First-principles data

We ran r2SCAN on marcasite-type FeP2 (space group Pnnm) and found that its compression modulus is 188 GPa.